Within OFR2, Zn4Mg6Ba (P-6m2, no. 187) is found to have a density of states within about 0.4 eV of the Fermi energy of 0.413 states/eV per atom. A Si dopant on an Al site (site 1 of 3) in Al5In (P4/mmm, no. 123) (1 in 20) was studied in r2SCAN meta-GGA, where its density of states within about 0.4 eV of the Fermi energy equals 0.372 states/eV per atom. Within r2SCAN+SOC, an Y dopant on an In site (11-fold site) in In3Pd2 (P-3m1, no. 164) (1 in 18) (remark: doubtful: it includes the strain energy of another functional's geometry) is found to have a substitution energy E_sub of -0.61 eV. Within HSE06 hybrid DFT, a (010) film of HfCo6Zn5 (about 12 Å thick ({110} on the underlying cubic axes), with In for the outermost Zn) is found to have a density of states within about 0.2 eV of the Fermi energy of 0.296 states/eV per atom. a (110)-oriented TcRb2Cl2I4 surface (C2/m, no. 12) (18.3 Å film) was studied in DFT (PBEsol), where its work function Φ equals 5.19 eV. cubic ScN was studied in rev-vdW-DF2, where its density of states within about 0.4 eV of the Fermi energy equals 0.037 states/eV per atom. Au substituting for Mg in MgYAl4 (P-3m1) (1 in 6) was studied in HSE06 hybrid DFT, where its density of states within about 0.4 eV of the Fermi energy equals 0.366 states/eV per atom. A Ge dopant on a Si site in Ta5B2Si (Fmmm, no. 69) (1 in 4) was studied in MS1, where its density of states within about 0.4 eV of the Fermi energy equals 0.330 states/eV per atom. a (001)-oriented AlFe2 surface (I4_1/amd, no. 141) (5.6 Å film) was studied in HSE06 hybrid DFT, where its theoretical electronic band gap equals 0.00 eV. Within mBEEF, Y4Si5Ge (C2/m, no. 12) is found to have a theoretical electronic band gap of 0.00 eV. Within SevenNet-l3i5+D3(BJ) (machine-learned potential), AlMgZnSbO6 (R3) is found to have a C44 of 89.99 GPa, a highest zone-center phonon frequency of the computed cell of 722.8 cm-1, a mixing energy relative to AlZn2SbO6 and AlMg2SbO6 in the R3 structure of 0.031 meV atom⁻¹, a ν (Hill average) of 0.280, a v_L (polycrystal) of 7.601 km s⁻¹ and a polycrystalline transverse sound velocity of 4.202 km s⁻¹. Within HSE06 hybrid DFT, a (11-20)-oriented InAuTi4C2 surface (P-6m2, no. 187) (4.6 Å film) is found to have a theoretical electronic band gap of 0.00 eV.